DFT results

At the DFT (LDA) level, a neutral sulfur self-interstitial (Sᵢ) in tetragonal KCu₄S₃ [P4/mmm] (vs. pure elements, 32 atoms/cell) (remark: doubtful: it includes the strain energy of another functional's geometry) shows a defect formation energy of 0.99 eV.